thermal ALD of NiSi on Ni/Si-terminated NiSi(111) from Ni(EtCp)2, then SiH2Cl2, doses: 10 Pa for 2 s then 100 Pa for 10 s, with 5 s purges / a mean-field microkinetic model on r2SCAN+rVV10//rev-vdW-DF2 (worse than guessing on published processes) (remark: this model missed its lab check; growth from the precursor alone may be false; the model has no sink for the precursor's carbon, so any that stays limits growth; no growth of NiSi, with solid SiC favoured; that may be false, as this functional puts deposition too far uphill; not yet steady) / net growth per cycle (GPC) of Ni at 200 °C: 0.032 atoms/nm² / net growth per cycle (GPC) of Si at 200 °C: 0.00 atoms/nm²
thermal NiCp(NO)/O2/CH3OH ALD of Ni on Ni(111), doses: 10 Pa for 2 s then 100 Pa for 10 s then 100 Pa for 10 s, with 5 s purges / a mean-field microkinetic model on r2SCAN+rVV10//rev-vdW-DF2 (worse than guessing on published processes) (remark: this model missed its lab check; the model has no sink for the precursor's carbon, so any that stays limits growth; saturation is unsure, as dense layers rebuild the surface; no growth of Ni, with solid C favoured; that may be false, as this functional puts deposition too far uphill; the cycles swing, perhaps falsely, and their mean is taken) / net growth per cycle (GPC) of Ni at 200 °C: 0.044 atoms/nm²